Formula & Space group & Method & Result \\
\hline
LiBaP & #194 & GGA-PBE & cell volume per atom 25.6 A^3/atom \\
Mn(OH)F & #31 & r2SCAN+U & largest altermagnetic band splitting 0.18 eV; average altermagnetic spin splitting 0.039 eV; energy gain of the most stable altermagnetic configuration over the lowest non-altermagnetic one 6.7 meV per magnetic atom \\